Computed values

## aqueous [Cr(C3H2O4)(H2O)4]⁺, octahedral, quartet, ligand bound by 2 carboxyl O; ligand, in any protonation state: malonate
B3LYP-D4/C-PCM with 12 explicit outer waters results
average bond distance between Cr and the carboxyl O of the ligand: 1.948 Å
mean bond length ⟨Cr–O$_w$⟩: 2.011 Å
total number of HBs donated to the outer solvating waters: 8
number of hydrogen bonds donated to the solute by outer-shell water molecules: 4